At the DFT (r2SCAN) level, PbGeSi4 (P3m1) shows a DOS near E_F (about ±0.2 eV) of 0.083 states/eV per atom. According to DFT (PBEsol), the L12 ScIn3 (111) surface (7.7 Å thick film) (remark: doubtful) has a DOS near E_F (about ±0.2 eV) of 0.670 states/eV per atom. According to DFT (LDA), the titanium monosilicide (100) surface (Cmmm) (10.8 Å thick film) (remark: doubtful) has a DOS near E_F (about ±0.2 eV) of 0.649 states/eV per atom. At the DFT (r2SCAN) level, Ti2VMoN2 (Imm2) shows a DOS near E_F (about ±0.2 eV) of 0.649 states/eV per atom. At the DFT (PBEsol) level, a (100)-oriented film of RuNi (around 8 Å thick, {111} surface in the parent cubic setting, substitutional Co on the outermost Ni sites) shows a DOS near E_F (about ±0.2 eV) of 1.407 states/eV per atom, an electron spin polarization in an energy window around E_F of -22.80 % and a max. atomic spin moment m_s of 1.548 Bohr magnetons. At the PW91 level, TaMo4 (Fmmm) shows a DOS near E_F (about ±0.2 eV) of 0.549 states/eV per atom. At the DFT (PBE) level, NiCuAl (F-43m) shows a DOS near E_F (about ±0.2 eV) of 0.503 states/eV per atom and a ⟨v_F⟩ of 6.931 10⁵ m/s. According to DFT (LDA), the (10-10) surface of MoP (P63/mmc) (8.3 Å film) has a DOS near E_F (about ±0.2 eV) of 0.670 states/eV per atom. According to AM05, the (100) surface of HfTiN (Pmn21) (7.8 Å film) has a DOS near E_F (about ±0.2 eV) of 0.771 states/eV per atom. According to WC, the diiron silicide (001) surface (I4/mmm) (8.8 Å thick film) has a DOS near E_F (about ±0.2 eV) of 1.006 states/eV per atom, an electron spin polarization in an energy window around E_F of -37.21 % and a max. atomic spin moment m_s of 2.125 Bohr magnetons. At the WC level, Zr2N (P42/mnm) shows a DOS near E_F (about ±0.2 eV) of 0.520 states/eV per atom. At the DFT (PBE) level, the Ni2GeSi (010) surface (Pmc21) (5.7 Å thick film) shows a DOS near E_F (about ±0.2 eV) of 0.650 states/eV per atom.